Calculated properties

crystal; symmetry; system; functional; remark; result
tetragonal intermetallic V4Ru5Cu; P4/mmm, #123; 99Ru Mössbauer effect; r²SCAN; -; ⟨δ⟩ relative to Ru metal 0.01 mm/s
cubic intermetallic ZrRuPdIn; F-43m, #216; -; r²SCAN; -; "real permittivity ε′ at 633 nm 5.2; ε″(633 nm) 16"
orthorhombic cobalt zirconium nitride CoZr6N4; Cmcm, #63; -; r²SCAN; metallic, and in good metals electrons carry most of the heat; "B/G 1.60; longitudinal sound velocity v_L 7.14 km s⁻¹; sound velocity v_T (shear mode) 4.17 km s⁻¹; v_m 4.63 km s⁻¹; Debye temperature 573 K; minimal lattice thermal conductivity (k_min) 1.5 W/(m K)"
Rh5CuGa4; P4/mmm; -; r²SCAN; -; "d_NN(Rh–Ga) 2.51 angstrom; d_NN(Rh–Cu) 2.60 angstrom"
monoclinic copper zinc silicide Cu4Zn5Si; C2/m, #12; -; r²SCAN; -; formation energy from the elements -0.02 eV per atom
monoclinic cesium tin tungsten oxide Cs2SnW3O12; C2, #5; -; r2SCAN shifted to the HSE06 gap; -; "refractive index along the b axis at 589 nm 2.04; n (λ = 589 nm, E at 51° to c) 2.09; n (λ = 589 nm, E at 17° to a) 2.12"
tetragonal intermetallic ScNbPd14; P4/mmm, #123; -; r²SCAN; -; ρ × λ (worst axis) 14.6 ×10⁻¹⁶ Ω m²
cubic intermetallic VMnFeRu; F-43m, #216; -; r²SCAN; -; "3d-projected electron count per V site in the occupied bands 3.9; mean energy of the filled vanadium 3d states measured from the Fermi level -2.21 eV; 3d-projected electron count per Mn site in the occupied bands 5.6; mean energy of the filled manganese 3d states measured from the Fermi level -2.73 eV; 3d-projected electron count per Fe site in the occupied bands 6.8; mean energy of the filled iron 3d states measured from the Fermi level -2.28 eV"
tetragonal Sc8GeAs5; I-4, #82; -; r²SCAN; -; magnetization M 0.34 μB/atom
monoclinic Ta2Cr4C3As3; C2/c, #15; -; r²SCAN; -; unsigned on-site spin magnetic moment (Cr, w/ SOC) 2.20 Bohr magnetons
monoclinic intermetallic ScMg2Pd2; C2/m, #12; -; r²SCAN; -; "mean Bader atomic volume of scandium 11.8 Å³; mean Bader atomic volume of magnesium 6.6 Å³; mean Bader atomic volume of palladium 31.4 Å³"
tetragonal lanthanum iridium zinc germanide La2IrZn3Ge4; P-4m2, #115; -; r²SCAN; -; formation energy from the elements -0.56 eV per atom